{"compound": "MgCd2ZnSe4", "space_group": "P3m1", "system": "(11-20) surface, 10.5 Å film", "method": "DFT-PBEsol", "surface energy [J/m²]": 0.3}
{"compound": "yttrium copper silicide YCuSi", "space_group": "P6̄m2, hexagonal", "system": "(112̄0) surface plane, 16.3 Å thick film", "method": "PET-OMat-S (machine-learned potential)", "surface energy [J/m²]": 1.5}
{"compound": "intermetallic Ta₅Ru (110) surface", "space_group": "P4/mmm, tetragonal", "system": "4.5 Å thick film", "method": "PET-OMat-S (machine-learned potential)", "surface energy [J/m²]": 2.4}
{"compound": "BaAl2Te4", "space_group": "P4/nbm", "system": "(101) surface, 7.8 Å film", "method": "MACE-MPA-0 (machine-learned potential)", "surface energy [J/m²]": 0.4}
{"compound": "BCu₂Se₃ (100) surface", "space_group": "Cmc2₁, orthorhombic", "system": "11.0 Å thick film", "method": "DFT-PBEsol", "surface energy [J/m²]": 0.4}
{"compound": "titanium oxide TiO₂", "space_group": "Pnma, orthorhombic", "system": "(001) surface plane, 4.5 Å thick film", "method": "Buckingham (force field)", "surface energy [J/m²]": 0.7, "measured": "TiO2 (rutile, P42/mnm): mean surface energy = 2.2 J/m² (surface enthalpy)"}
{"compound": "zirconium gallium selenide ZrGaSe", "space_group": "P4/nmm, tetragonal", "system": "(100) surface plane, 5.5 Å thick film", "method": "DFT-PBEsol", "surface energy [J/m²]": 1.5}
{"compound": "InAl3P4", "space_group": "Cm", "system": "(010) surface, 9.8 Å film", "method": "PBEsol+D3(BJ)", "remark": "doubtful: it includes the strain energy of another functional's geometry", "surface energy [J/m²]": 1.1}
{"compound": "manganese germanide Mn₂Ge", "space_group": "I4/mmm, tetragonal", "system": "(001) surface plane, 12.3 Å thick film", "method": "DFT (r2SCAN)", "surface energy [J/m²]": 0.9}
{"compound": "intermetallic AgCu₂Al (110) surface", "space_group": "P4mm, tetragonal", "system": "8.7 Å thick film", "method": "SevenNet-0 (machine-learned potential)", "remark": "doubtful: the cells may differ in a second way, such as a distortion that only some of them made, so their differences needn't come from the stated change", "surface energy [J/m²]": 1.0}
{"compound": "calcium ruthenium cobalt silicide CaRuCoSi₂", "space_group": "I4̄m2, tetragonal", "system": "(100) surface plane, 12.0 Å thick film", "method": "DFT-PBEsol", "surface energy [J/m²]": 2.1}
{"compound": "scandium palladium germanide Sc₂Pd₂Ge₃", "space_group": "Cmcm, orthorhombic", "system": "(110) surface plane, 7.8 Å thick film", "method": "PET-MAD-S 1.6 (machine-learned potential)", "surface energy [J/m²]": 1.4}
{"compound": "AsBa₂SbZn (010) surface", "space_group": "P2₁/m, monoclinic", "system": "11.5 Å thick film", "method": "hybrid DFT (HSE06)", "surface energy [J/m²]": 0.6}
{"compound": "Ca2Rh", "space_group": "Fm-3m", "system": "(111) surface, 11.8 Å film", "method": "DFT-PBEsol", "surface energy [J/m²]": 0.6}
{"compound": "intermetallic Ag₆Cu (112̄0) surface", "space_group": "R3̄, rhombohedral", "system": "7.5 Å thick film", "method": "hybrid DFT (HSE06)", "remark": "doubtful: it includes the strain energy of another functional's geometry", "surface energy [J/m²]": 0.9}
{"compound": "vanadium carbide V₃C", "space_group": "Pmmn, orthorhombic", "system": "(100) surface plane, 8.3 Å thick film", "method": "r²SCAN+D3(BJ)", "surface energy [J/m²]": 3.2}
{"compound": "MgCuP", "space_group": "P63mc", "system": "(10-10) surface, 3.4 Å film", "method": "DFT-PBEsol", "surface energy [J/m²]": 1.2}
{"compound": "zirconium nitride Zr₄N₅", "space_group": "I4/m, tetragonal", "system": "(100) surface plane, 3.6 Å thick film", "method": "MACE-MPA-0 (machine-learned potential)", "surface energy [J/m²]": 1.6}
{"compound": "magnesium cobalt germanide MgCoGe", "space_group": "P4/nmm, tetragonal", "system": "(100) surface plane, 5.8 Å thick film", "method": "DFT (r2SCAN)", "surface energy [J/m²]": 1.5}
{"compound": "rubidium gold chloride Rb₂AuCl", "space_group": "R3̄m, rhombohedral", "system": "(101̄0) surface plane, 5.4 Å thick film", "method": "PET-MAD-S 1.6 (machine-learned potential)", "surface energy [J/m²]": 0.2}
{"compound": "ruthenium tungsten oxide RuWO₅", "space_group": "Pmma, orthorhombic", "system": "(100) surface plane, 7.7 Å thick film", "method": "mBEEF", "remark": "doubtful: it includes the strain energy of another functional's geometry", "surface energy [J/m²]": 0.8}
{"compound": "intermetallic TiTa₂ (110) surface", "space_group": "I4/mmm, tetragonal", "system": "13.9 Å thick film", "method": "CHGNet 0.3.0 (machine-learned potential)", "surface energy [J/m²]": 1.7}
{"compound": "intermetallic W₂Mo (001) surface", "space_group": "I4/mmm, tetragonal", "system": "9.4 Å thick film", "method": "EAM (force field)", "surface energy [J/m²]": 3.2}
{"compound": "intermetallic Ba₂PdSn₆ (101̄0) surface", "space_group": "P3̄m1, trigonal", "system": "17.8 Å thick film", "method": "DFT-PBEsol", "surface energy [J/m²]": 0.4}